Computed values

Al at the Σ11 (113) symmetric tilt grain boundary about [1-10] in bcc Mo, 1 solute atom per 0.99 nm²
functional: r2SCAN
remark: not checked against measurements
E_seg^FS (substitutional site in bulk Mo → most stable site on either fracture surface, negative = bound): -1.04 eV